DFT results

[r²SCAN+U] Mg2CoWO6 (R3): n-type DOS effective mass = 5.4 m_e, 300 K effective density of conduction-band states NC = 3.2e+20 per cm³, separation between the lowest conduction band and the next one of the same spin = 0.09 eV, mh* = 6.5 m_e, mdh* = 9.5 m_e, effective density of states in the valence band at 300 K = 7.3e+20 per cm³
[r2SCAN] NaLiLa2Ti4O12 (P1): n-type DOS effective mass = 2.2 m_e, 300 K effective density of conduction-band states NC = 8.5e+19 per cm³, energy of the next conduction band above the lowest one = 0.09 eV, mh* = 2.8 m_e, mdh* = 3.9 m_e, effective density of states in the valence band at 300 K = 1.9e+20 per cm³
[r2SCAN] V9O21(PO4) (I-4): n-type DOS effective mass = 7.0 m_e, 300 K effective density of conduction-band states NC = 4.6e+20 per cm³, energy of the next conduction band above the lowest one = 0.00 eV, mh* = 4.7 m_e, mdh* = 5.5 m_e, effective density of states in the valence band at 300 K = 3.3e+20 per cm³
[r2SCAN] Nd4Ge3S12 (R3c): n-type DOS effective mass = 7.1 m_e, 300 K effective density of conduction-band states NC = 4.7e+20 per cm³, energy of the next conduction band above the lowest one = 0.00 eV, mh* = 1.9 m_e, mdh* = 3.4 m_e, effective density of states in the valence band at 300 K = 1.6e+20 per cm³
[r²SCAN+rVV10] Rb2PbBr6 (Fm-3m): n-type DOS effective mass = 0.22 m_e, 300 K effective density of conduction-band states NC = 2.6e+18 per cm³, energy of the next conduction band above the lowest one = 4.80 eV, mh* = 1.6 m_e, mdh* = 6.1 m_e, effective density of states in the valence band at 300 K = 3.8e+20 per cm³
[r²SCAN+rVV10] BaBi2Se4 (Cmcm): n-type DOS effective mass = 0.27 m_e, 300 K effective density of conduction-band states NC = 3.6e+18 per cm³, energy of the next conduction band above the lowest one = 0.14 eV, mh* = 0.79 m_e, mdh* = 1.3 m_e, effective density of states in the valence band at 300 K = 3.9e+19 per cm³
[r²SCAN+rVV10] CsDyZnS3 (Cmcm): n-type DOS effective mass = 0.87 m_e, 300 K effective density of conduction-band states NC = 2e+19 per cm³, energy of the next conduction band above the lowest one = 0.28 eV, mh* = 0.91 m_e, mdh* = 1.6 m_e, effective density of states in the valence band at 300 K = 5.1e+19 per cm³
[r2SCAN] Ba3ScB9O18 (P63/m): n-type DOS effective mass = 24 m_e, 300 K effective density of conduction-band states NC = 3e+21 per cm³, energy of the next conduction band above the lowest one = 0.00 eV, mh* = 5.7 m_e, mdh* = 10 m_e, effective density of states in the valence band at 300 K = 8.3e+20 per cm³
[r2SCAN] LiNbTeO6 (R3): n-type DOS effective mass = 1.5 m_e, 300 K effective density of conduction-band states NC = 4.4e+19 per cm³, energy of the next conduction band above the lowest one = 1.38 eV, mh* = 4.0 m_e, mdh* = 9.9 m_e, effective density of states in the valence band at 300 K = 7.8e+20 per cm³
[r2SCAN] KEuFeH6 (F-43m): n-type DOS effective mass = 22 m_e, 300 K effective density of conduction-band states NC = 2.6e+21 per cm³, separation between the lowest conduction band and the next one of the same spin = 0.79 eV, energy separation to the opposite-spin conduction band minimum = 0.59 eV, mdh* = 39 m_e, effective density of states in the valence band at 300 K = 6.1e+21 per cm³
[r²SCAN+rVV10] Mg(NH3)2I2 (C2/m): n-type DOS effective mass = 0.31 m_e, 300 K effective density of conduction-band states NC = 4.4e+18 per cm³, energy of the next conduction band above the lowest one = 0.65 eV, mh* = 1.2 m_e, mdh* = 1.9 m_e, effective density of states in the valence band at 300 K = 6.5e+19 per cm³
[r²SCAN+rVV10] C7H8O3 (P-1): n-type DOS effective mass = 9.4 m_e, 300 K effective density of conduction-band states NC = 7.2e+20 per cm³, energy of the next conduction band above the lowest one = 0.00 eV, mh* = 5.4 m_e, mdh* = 8.6 m_e, effective density of states in the valence band at 300 K = 6.3e+20 per cm³
[r2SCAN] CaUO2(SeO3)2 (P-1): n-type DOS effective mass = 34 m_e, 300 K effective density of conduction-band states NC = 4.9e+21 per cm³, energy of the next conduction band above the lowest one = 0.05 eV, mh* = 7.9 m_e, mdh* = 9.2 m_e, effective density of states in the valence band at 300 K = 7e+20 per cm³
[r²SCAN+U] K4NiO4 (P4_2/nmc): n-type DOS effective mass = 12 m_e, 300 K effective density of conduction-band states NC = 1.1e+21 per cm³, separation between the lowest conduction band and the next one of the same spin = 0.90 eV, mdh* = 22 m_e, effective density of states in the valence band at 300 K = 2.6e+21 per cm³, ΔE to next VB (same spin) = 0.15 eV
[r2SCAN] Bi12SnO20 (I23): n-type DOS effective mass = 1.5 m_e, 300 K effective density of conduction-band states NC = 4.6e+19 per cm³, energy of the next conduction band above the lowest one = 0.00 eV, mh* = 1.4 m_e, mdh* = 2.5 m_e, effective density of states in the valence band at 300 K = 1e+20 per cm³
[r2SCAN] LiMnNp2O8 (Cmmm): n-type DOS effective mass = 6.1 m_e, 300 K effective density of conduction-band states NC = 3.8e+20 per cm³, separation between the lowest conduction band and the next one of the same spin = 0.34 eV, mh* = 5.9 m_e, mdh* = 15 m_e, effective density of states in the valence band at 300 K = 1.4e+21 per cm³